tetragonal Y2ScZn [P4mm]
functional: r²SCAN
cell length a: 3.467 Å
unit cell dimension c: 8.649 Å

Ba2Ta2O7 [Cmcm], K substituting for Ba (12-fold site), 1 in 8
functional: r²SCAN
energy of substitution: 4.8 eV

tetragonal CuSn2S4 [I41/amd]
functional: OFR2
density of states N(E) averaged over approximately EF ± 0.4 eV: 0.382 states/eV per atom

hexagonal Hf4AlC2Te [P-6m2], neutral hafnium-on-aluminum antisite, 32-atom simulation cell
functional: MGGAC
density of states N(E) averaged over approximately EF ± 0.4 eV: 0.357 states/eV per atom

tetragonal In4PAsSb2 [I-42m], substitutional magnesium impurity at the indium site, substituted fraction x = 1/16
functional: r²SCAN+rVV10
remark: doubtful
energy of substitution: -0.1 eV

orthorhombic Ti2As [Pnma], substitutional tin impurity at the arsenic site, substituted fraction x = 1/8
functional: DFT-LDA
density of states N(E) averaged over approximately EF ± 0.4 eV: 0.906 states/eV per atom

Pb2SBr2 [Cmcm], sheet, 1 layer
functional: mBEEF
E_vac − E_VBM: 5.8 eV

(001)-oriented orthorhombic Ti3B3N surface [Cmcm], film 4.5 angstroms in thickness
functional: HSE
computed band gap Eg: 0.0 eV

orthorhombic RuB2 (ruthenium diboride) [Pmmn], (100) facet, film 8.6 angstroms in thickness
functional: r²SCAN
surface energy per unit area: 2.7 J/m2

tetragonal Ta6VRu [I4/mmm], substitutional molybdenum impurity at the vanadium site, substituted fraction x = 1/4
functional: GGA-PBEsol
energy of substitution: -0.5 eV

famatinite-type Cu3AsSe4, substitutional palladium impurity at the arsenic site, substituted fraction x = 1/4
functional: r²SCAN
density of states N(E) averaged over approximately EF ± 0.4 eV: 0.426 states/eV per atom

rhombohedral Cs3Rb2CuSb2 [R-3m]
functional: mBEEF
remark: doubtful: it includes the strain energy of another functional's geometry
heat of formation: -0.4 eV/atom

Nb2WCrC2 [P4mm], neutral C interstitial, 24-atom cell, from the pure elements
functional: GGA-PBEsol
formation enthalpy: 0.9 eV

triclinic MoSi3C4 [P1], neutral missing carbon atom (site 2 of 4), 32-atom supercell, referenced to the pure elements
functional: GGA-PBEsol
formation enthalpy: 1.3 eV

monoclinic Ba2YB2O6Cl [P21/m], substitutional lutetium impurity at the yttrium site, substituted fraction x = 1/4
functional: mBEEF
remark: doubtful: it includes the strain energy of another functional's geometry
energy of substitution: 0.4 eV

trigonal TiSnPt2Se8 [P3m1], neutral missing selenium atom (site 1 of 8), 36-atom supercell, referenced to the pure elements
functional: r²SCAN
remark: doubtful: it includes the strain energy of another functional's geometry
formation enthalpy: 2.0 eV

monoclinic Sr2MoWO6 [C2/m]
functional: GGA-PBEsol
remark: doubtful
average nearest-neighbor distance: 2.118 Å

rock-salt SnSe [Fm-3m], Pb substituting for Sn, 1 in 16
functional: SCAN+rVV10
remark: doubtful: it includes the strain energy of another functional's geometry
energy of substitution: -0.4 eV

Fe2Si [P-3m1], Sb substituting for Si, 16.7% Sb
functional: GGA-PBEsol
density of states N(E) averaged over approximately EF ± 0.4 eV: 0.722 states/eV per atom
spin polarisation in the vicinity of the Fermi level: 17.82 %
net μ_spin per cell: 13.14 μB
maximum atom-resolved spin moment: 2.621 μB

Ti4CP2N [P-3m1]
functional: PET-OMAD-S (machine-learned potential)
remark: without LO-TO splitting
highest phonon wavenumber at q = 0 (without LO–TO splitting): 604 1/cm

Ba2BiTaO6 [R-3], V substituting for Bi, 1 in 4
functional: r²SCAN
cell length a: 5.998 Å
unit cell dimension c: 14.60 Å
average distance from the dopant site to its 6 nearest neighbors: 2.148 Å
relative change in mean atomic volume: -3.908 %

orthorhombic Fe5Co6Al [Immm]
functional: EAM (force field)
frequency of the lowest Γ-point optical mode (negative values denote imaginary frequencies): 77.21 1/cm

Sc5SbSe5, (100) film, about 12 Å thick (on the ordered crystal's own axes), with Al for the outermost Sc
functional: r²SCAN
density of states N(E) averaged over approximately EF ± 0.2 eV: 0.218 states/eV per atom

rhombohedral HgZn2S3 [R3], substitutional arsenic impurity at the sulfur site (site 2 of 4), substituted fraction x = 1/24
functional: r²SCAN+SOC
energy of substitution: 2.3 eV